β-silicon carbide, missing silicon atom, 3C polytype, charge +1, spin 1/2, about C2v symmetry, nucleus: Si with 4 C at 1.86 to 1.90 Å, 3.72 Å from the atom with the most spin, mean of 4 alike by DD-PBE0 on HSE06 geometries (remark: a lower, rearranged state exists; the state is in doubt; may be spin-contaminated; the isotropic part lacks core polarization) -> ²⁹Si a_iso -10.7 MHz, anisotropic ²⁹Si hyperfine constant b (A∥ = a + 2b) -0.51 MHz
diamond cubic silicon, antimony–vacancy complex (Sb_Si–v_Si), charge -2, spin 1/2, about D3d symmetry, nucleus: Si with 4 Si at 2.34 to 2.37 Å, 2.34 Å from the atom with the most spin, mean of 12 alike by r2SCAN on HSE06 geometries (remark: probably depends on the cell's size; sensitive to the k-mesh; the isotropic part lacks core polarization) -> ²⁹Si a_iso 4.62 MHz, anisotropic ²⁹Si hyperfine constant b (A∥ = a + 2b) 0.34 MHz